Simulation summary

ordered PbS₀.₅Se₀.₅(100) (space group P4/nmm, no. 129), 4.3 Å slab by DFT (PBEsol) => E_vac − E_VBM 4.84 eV
diamond-cubic Ge (space group Fd-3m), (110) surface, 10.0 Å film, hydrogen-capped by DFT (PBE) => E_vac − E_VBM 4.36 eV
ordered AlP₀.₅As₀.₅(112̄0) (space group R3m, no. 160), 5.9 Å slab by DFT (PBEsol) => E_vac − E_VBM 5.46 eV
hexagonal diamond Si(101̄0), 13.3 Å film with H-terminated surfaces by DFT (PBEsol) => E_vac − E_VBM 4.47 eV
SiO2, (0001) film, about 7 Å thick, with Se for the outermost O by DFT (PBE) => E_vac − E_VBM 6.43 eV
InGaSeTe, sheet by PBE0@PBE (remark: doubtful) => E_vac − E_VBM 5.80 eV
CaZrS₃(010) (space group Pnma, no. 62), 3.7 Å slab by DFT (PBEsol) => E_vac − E_VBM 6.20 eV
HT-clinoenstatite MgSiO₃(001), 7.4 Å slab by DFT-LDA => E_vac − E_VBM 6.24 eV
AuCuO4F2 (space group C2), sheet, 2 layers by r2SCAN+D3(BJ) => E_vac − E_VBM 7.30 eV
HfS₂, Sb_S center in a sheet, dopant: Sb, 4.17% by HSE06 hybrid DFT (remark: doubtful: the k-mesh, or the interpolation on it, may be too coarse) => E_vac − E_VBM 5.92 eV
GaNO₄(100) (space group I4̄, no. 82), 6.8 Å slab by HSE06@PBE => E_vac − E_VBM 8.55 eV
HfO2 (space group Pca21), (100) surface, 5.2 Å film by DFT (PBE) => E_vac − E_VBM 7.18 eV
ordered In₀.₄Ga₀.₂Al₀.₄Sb(100) (space group Imm2, no. 44), 9.1 Å slab by DFT (PBE) => E_vac − E_VBM 4.70 eV
ZrSnS4 (space group P2/m), sheet, 1 layer by PBE+D3(BJ) => E_vac − E_VBM 6.52 eV
Cd₂ZnS₂Se(010) (space group Imm2, no. 44), 12.1 Å slab by PBEsol+D3(BJ) => E_vac − E_VBM 5.78 eV
ScGe₂SbSe₅ (space group P3m1, no. 156), 2D sheet, 1L by DFT-LDA (remark: doubtful) => E_vac − E_VBM 5.17 eV
Pb₄SnSe₅(100) (space group I4/mmm, no. 139), 8.8 Å slab by DFT (PBEsol) => E_vac − E_VBM 4.59 eV
strontianite (SrCO3) (space group Pnma), (010) surface, 10.3 Å film by HSE06 hybrid DFT => E_vac − E_VBM 7.28 eV
Zn2PBr (space group P3m1), sheet, 2 layers by HSE06 hybrid DFT => E_vac − E_VBM 4.44 eV
zinc-blende Si₀.₅Ge₀.₅(110), 7.9 Å film with H-terminated surfaces by r2SCAN meta-GGA => E_vac − E_VBM 4.70 eV
2H-SnS₂ (space group P3̄m1, no. 164), 2D sheet, 5 layers thick by PBE+D3(BJ) => E_vac − E_VBM 6.59 eV; vs experimental value: SnS2 (P-3m1): ionisation energy = 6.44 eV (single crystal, 300 K, slight surface contamination, possible band bending, XPS)
ordered Sr₀.₅Ca₀.₅Zn₂P₂(010) (space group C2/m, no. 12), 6.0 Å slab by DFT (PBEsol) => E_vac − E_VBM 4.09 eV
AlN, (101̄0)-oriented slab, roughly 8 Å in thickness, outermost Al sites occupied by Sc by r2SCAN meta-GGA => E_vac − E_VBM 3.71 eV
ordered In₀.₇₅Ga₀.₂₅N(010) (space group Cm, no. 8), 8.7 Å slab by PBEsol+D3(BJ) => E_vac − E_VBM 5.32 eV